cubic CsPbCl3
functional: DFT (r2SCAN)
harmonic mean of the directional hole effective masses: 0.213 m_e

Li2ZrTeO6 in R3, +1.6% (0001) biaxial strain, out-of-plane dimension fixed
functional: LDA+SOC
remark: doubtful
harmonic mean of the directional hole effective masses: 2.295 m_e

Sc2In2GaN5 in R3m, +0.75% biaxial strain in the (0001) plane
functional: TPSS
harmonic mean of the directional hole effective masses: 0.682 m_e

Sc2Ge2Se5 in P-3m1
functional: LDA (VWN)
harmonic mean of the directional hole effective masses: 0.816 m_e

ordered In0.5Ga0.5N in R-3m
functional: DFT-PBEsol
remark: doubtful
harmonic mean of the directional hole effective masses: 0.598 m_e

Ba3Mg2CdB3O9F3 in R3
functional: DFT-PBE
harmonic mean of the directional hole effective masses: 2.785 m_e

CdZn5S6 in P3m1, +3% equibiaxial strain in (0001)
functional: DFT-PBE
harmonic mean of the directional hole effective masses: 0.519 m_e
ΔE vs. the undeformed cell: 13.92 meV/atom
mean biaxial stress (tension positive): 3.538 GPa

CdSnMgO3 in P4mm, at 4 GPa
functional: DFT (r2SCAN)
harmonic mean of the directional hole effective masses: 0.639 m_e

ordered ZnSe0.75Te0.25 in Cm
functional: DFT (LDA)
harmonic mean of the directional hole effective masses: 0.232 m_e

rhombohedral BaTiO3 in R3m, +2% (0001) biaxial strain, out-of-plane dimension fixed
functional: GLLB-SC
harmonic mean of the directional hole effective masses: 1.733 m_e

tetragonal PbTiO3 in P4mm, +0.8% uniaxial deformation along [110]
functional: optB88-vdW
harmonic mean of the directional hole effective masses: 0.475 m_e

Li2CaI4 in P-42m
functional: DFT-PBE
harmonic mean of the directional hole effective masses: 1.751 m_e

SiWO5 in I4mm
functional: DFT (LDA)
remark: doubtful
harmonic mean of the directional hole effective masses: 1.373 m_e

Ge3Si3N8 in Imm2
functional: DFT-PBE
harmonic mean of the directional hole effective masses: 0.766 m_e

ScGe2SbS5 in P3m1
functional: SCAN
harmonic mean of the directional hole effective masses: 0.809 m_e

TiSnS4 in P3m1
functional: vdW-DF-C09
harmonic mean of the directional hole effective masses: 0.724 m_e